Computed values

According to PBEsol, O'3-NaNiO2 [C2/m, #12] ((001) in-plane biaxial strain of +1.5%) has a total magnetic moment per atom of 0.25 μB per atom.
According to r²SCAN, Cs3AuGe4 [Pmmn] (+1.2% biaxial strain in the (001) plane) has a conduction-band effective mass of 0.70 m₀.
According to LDA, hexagonal Ti4MgSiC2 [P-6m2, #187] has a density of states N(E) averaged over approximately EF ± 0.2 eV of 0.562 states/eV per atom.
At the mTASK level, trigonal SrBa2Te3 [P-3m1, #164] shows a mh* (harmonic average over directions) of 0.500 m₀.
According to HSE06, orthorhombic perovskite ScVO3 (+1% [010] uniaxial strain) has an atomic volume of 10.2 Å³/atom.
According to OFR2, orthorhombic Ta4Mo3Ir [Pmmm, #47] ((001) in-plane biaxial strain of +1.6%) has an atomic volume of 16.6 Å³/atom.
At the EAM (force field) level, TiAg4Cu5 [P3m1] shows an atomic volume of 15.0 Å³/atom.
At the r2SCAN+rVV10 level, triclinic C10H14O4Pt [P-1, #2] ((001) in-plane biaxial strain of +1%) shows a conduction-band effective mass of 2.68 m₀.
According to PBEsol, ScHfRuIn [P4mm] (remark: without LO-TO splitting) has a maximum zone-center phonon frequency (no LO-TO splitting) of 254 cm⁻¹.
According to PET-OMat-S (machine-learned potential), monoclinic Sm2MnIr2 [C2/m, #12] has a formation enthalpy of -0.56 eV per atom.
When USn3 (Pm-3m) is measured, the Debye temperature is 196 K (calorimetric, high-temperature limit, from heat capacity above the low-temperature region). At the r²SCAN level, L12 USn3 (remark: not the ground state; doubtful) shows a largest atomic spin magnetic moment of 2.463 μB, a νH of 0.288, a longitudinal acoustic velocity (polycrystalline average) of 3.244 km/s, a vt (polycrystal) of 1.772 km/s and a θD from elastic constants of 199.6 K.
At the HSE06 level, tetragonal K2CdSiTe4 [I-42m, #121] shows an atomic volume of 34.0 Å³/atom.
At the HSE06 level, Mn8C [Fm-3m] (remark: doubtful) shows an atomic volume of 15.9 Å³/atom.
According to r²SCAN, monoclinic AgGaSO [C2, #5] (remark: doubtful: a label or description may not fit the structure that was computed) has an absorption edge at α = 10 μm⁻¹ of 2.975 eV, an optical reflectivity at a wavelength of 589 nm of 19.39 %, a refractive index at a wavelength of 589 nm of 2.561, an absorption index k at 589 nm of 0.171, a refractive index at a wavelength of 193 nm of 2.173 and an absorption index k at 193 nm of 1.251.
At the PET-OMAD-S (machine-learned potential) level, orthorhombic Y2NiPdAs2 [Pmc2_1, #26] (-0.8% [010] uniaxial strain) shows an atomic volume of 18.7 Å³/atom.
At the r2SCAN+D3(BJ) level, triclinic CH3N3O2Se [P-1, #2] (remark: doubtful) shows a conduction-band effective mass of 3.51 m₀.
At the SevenNet-0 (machine-learned potential) level, tetragonal Ca4Hf3RuO12 [P4/mmm, #123] shows an atomic volume of 13.4 Å³/atom.
According to PET-OMat-S+D3(BJ) (machine-learned potential), monoclinic SOI2 [P2_1/c, #14] (1 GPa) has an atomic volume of 27.3 Å³/atom.
At the LDA level, orthorhombic CoNiInSb [Pmma, #51] shows a density of states N(E) averaged over approximately EF ± 0.2 eV of 0.810 states/eV per atom, a spin polarization near the Fermi level of -29.52 % and a largest atomic spin magnetic moment of 0.258 μB.
According to LDA, trigonal CsRbPdC2 [P3m1, #156] has a B0 of 39 GPa.
According to HSE06, tetragonal Hf4MnRh3 [P4/mmm, #123] (+2.4% axial strain along [110] at fixed cross-section) (remark: doubtful) has a strain energy of 8.066 meV per atom.
According to r2SCAN+D3(BJ)+SOC, trigonal NbV5C3 [P31m, #157] has a density of states N(E) averaged over approximately EF ± 0.2 eV of 0.417 states/eV per atom.
According to r²SCAN, orthorhombic Ta5TiSi8 [Amm2, #38] has an atomic volume of 15.1 Å³/atom.
At the LDA level, hexagonal GeI2 [P6_3mc, #186] (constrained to the GeAt2 lattice) shows a conduction-band effective mass of 0.29 m₀.